First-principles data

D022 NbAl3 / AM05 / D(E) averaged from about 0.4 eV below to about 0.4 eV above EF: 0.180 states/eV per atom
ordered Ta0.5Nb0.5C (P31m, No. 157), neutral V_Nb (3-fold site), supercell size: 36 atoms, reference: pure elements / HSE06 hybrid DFT (remark: doubtful: it includes the strain energy of another functional's geometry) / formation energy E_f: 2.67 eV
(10-10)-oriented Cd3SSeTe surface (P63mc, No. 186), 11.3 Å slab / GGA-PBEsol / CBM depth below vacuum: 4.41 eV
(0 1 0)-oriented NbRhNi surface (Amm2, No. 38), 5.4 Å slab / GGA-PBEsol (remark: doubtful: the cell's symmetry or starting geometry may have kept it from a lower structure) / work function: 4.49 eV
MgCdZn2S4 (I-42m, No. 121) / GGA-PBEsol / Debye characteristic temperature from elastic data: 301.9 K
ZrCuSi2 (P4/nmm), (100) surface, 5.5 Å film / r2SCAN meta-GGA / work function: 4.27 eV
Ag3PSe4 (Pmn21, No. 31), Te_P, 1/4 substitution / GGA-PBEsol / substitution energy: 0.96 eV
(0 1 0)-oriented K2TlBr3 surface (Immm, No. 71), 16.3 Å slab / HSE06 hybrid DFT / mean distance to the closest neighbouring atom: 3.297 Å / height difference between the highest and lowest nuclei in the film: 13.43 Å / shortest nearest-neighbor distance: 3.235 Å
Ruddlesden–Popper K2NiF4 / HSE06 hybrid DFT (remark: not the ground state) / E_form: -2.74 eV atom⁻¹
Ca8Mg2Rh (C2/m, No. 12) / GGA-PBEsol (remark: without LO-TO splitting) / ω_max(Γ): 196 cm^-1
Nb6TeSe (Pm-3) / GGA-PBEsol / D(E) averaged from about 0.4 eV below to about 0.4 eV above EF: 0.547 states/eV per atom / polycrystalline shear modulus in the Voigt-Reuss-Hill approximation: 88.60 GPa / Hill Young's modulus EH: 228.3 GPa / highest Γ-point phonon frequency of the simulation cell: 282.1 cm^-1 / mixing energy relative to Nb3Te and Nb3Se in the Pm-3n structure: 18.60 meV per atom / Poisson's ratio from the Hill-averaged bulk and shear moduli: 0.288
Y3AgZn2 (P4/mmm, No. 123) / GGA-PBEsol / elastic stiffness c33: 100.4 GPa / elastic stiffness c44: 41.88 GPa / Poisson's ratio from the Hill-averaged bulk and shear moduli: 0.291 / polycrystalline P-wave velocity: 4.249 km/s / transverse sound velocity vt of the polycrystalline aggregate: 2.308 km/s / Debye characteristic temperature from elastic data: 273.1 K
La5Ag4 (C2/m, No. 12) / PET-OMat-S (machine-learned potential) / E_form: -0.20 eV atom⁻¹
Pt3Ni5 (C2/m, No. 12), Au_Ni (next to 9 Ni and 3 Pt), 1/15 substitution / r2SCAN+rVV10 / D(E) averaged from about 0.4 eV below to about 0.4 eV above EF: 0.858 states/eV per atom / spin polarization P close to the Fermi level: -55.41 % / cell spin magnetic moment: 14.6 μB / maximum local spin moment: 1.006 μB
Hf6SiBi2 (P31m, No. 157), neutral V_Hf (11-fold site), 27 atoms/cell / GGA-PBEsol / D(E) averaged from about 0.4 eV below to about 0.4 eV above EF: 0.472 states/eV per atom
Cd2SPo (I-42d, No. 122) / HSE06 hybrid DFT / me*: 0.07 m_e
CaAg2Sn (Pmmn), Hf substituting for Ca, 1 in 8 / HSE06 hybrid DFT / substitution energy: 1.77 eV
(1 0 0)-oriented YTi2Rh2 surface (I4/mmm, No. 139), 8.4 Å slab / TM (remark: doubtful: it includes the strain energy of another functional's geometry) / surface energy σ: 2.01 J m-2
Ti3MnPd4 (P4/mmm) / PBEsol+DMFT / calculated band gap: 0.00 eV
(0 0 1)-oriented IrPTe surface (P21/c, No. 14), 12.1 Å slab / optPBE-vdW / surface energy σ: 1.06 J m-2
(11-20)-oriented Mg2Sc2Pt3 surface (R-3m, No. 166), 9.1 Å slab / HSE06 hybrid DFT (remark: doubtful: it includes the strain energy of another functional's geometry) / surface energy σ: 1.31 J m-2
Ba2FeTaO6 (Fm-3m, No. 225), neutral V_Fe, 40 atoms/cell / GGA-PBEsol (remark: not the ground state; doubtful: the moment doesn't fit the electron count, so bands are partly filled on this k-mesh) / cell spin magnetic moment: 11.64 μB / maximum local spin moment: 3.095 μB
(0 0 1)-oriented ZrSnO4 surface (C2/c, No. 15), 5.7 Å slab / HSE06 hybrid DFT / CBM depth below vacuum: 3.15 eV
Nb4W2Mo3 (P-3m1, No. 164), Sc_Nb (14-fold site), 1/16 substitution / r2SCAN meta-GGA / substitution energy: 1.12 eV